Computed values

HfFeIrIn (space group F-43m); SOGGA; density of states within about 0.2 eV of the Fermi level: 0.248 states/eV per atom; mean Fermi velocity: 2.490 10⁵ m/s
HfIr₂Si₂ (space group I4/mmm, no. 139), constrained to the HfNi₂Si₂ lattice; PBEsol; density of states within about 0.2 eV of the Fermi level: 0.281 states/eV per atom
Mg3ZnAl3Ge2 (space group P-62m); HSE06; density of states within about 0.2 eV of the Fermi level: 0.214 states/eV per atom
NiNbAl2 (space group P4/mmm); PBEsol; density of states within about 0.2 eV of the Fermi level: 0.560 states/eV per atom; mean Fermi velocity: 4.023 10⁵ m/s; shear modulus (Hill average): 88.75 GPa; Young's modulus (Hill average): 224.7 GPa; elastic constant C11: 257.4 GPa; elastic constant C12: 109.3 GPa
MgZr₄Cu (space group P4/mmm, no. 123); r²SCAN+SOC; density of states within about 0.2 eV of the Fermi level: 0.718 states/eV per atom
HfSn₂ (space group Cmcm, no. 63); r2SCAN; density of states within about 0.2 eV of the Fermi level: 0.322 states/eV per atom
MgNb2Rh3 (space group P4/mmm); PBEsol; density of states within about 0.2 eV of the Fermi level: 0.877 states/eV per atom; shear modulus (Hill average): 69.67 GPa; Young's modulus (Hill average): 185.0 GPa; elastic constant C11: 261.1 GPa; elastic constant C12: 122.1 GPa; elastic constant C13: 150.0 GPa
Mo₂Cu (space group I4/mmm, no. 139); HISS; density of states within about 0.2 eV of the Fermi level: 0.762 states/eV per atom; mean Fermi velocity: 3.910 10⁵ m/s
Nb₄Mo₃Pt (space group Pmmm, no. 47), +4.5% equibiaxial strain in (001), other strain components zero; PBEsol; density of states within about 0.2 eV of the Fermi level: 0.776 states/eV per atom; energy relative to the unstrained cell: 95.53 meV/atom; mean in-plane stress, positive in tension: 18.70 GPa
MgHfCu₂ (space group P4/mmm, no. 123); HSE03; density of states within about 0.2 eV of the Fermi level: 0.583 states/eV per atom; mean Fermi velocity: 4.927 10⁵ m/s
Zr₂Ti₂PbAs (space group I4mm, no. 107); WC; density of states within about 0.2 eV of the Fermi level: 0.848 states/eV per atom
PtPdSe₄ (space group C2/m, no. 12), +1.5% equibiaxial strain in (100), other strain components zero; r²SCAN+D3(BJ); density of states within about 0.2 eV of the Fermi level: 0.307 states/eV per atom; energy relative to the unstrained cell: 6.259 meV/atom; mean in-plane stress, positive in tension: 3.218 GPa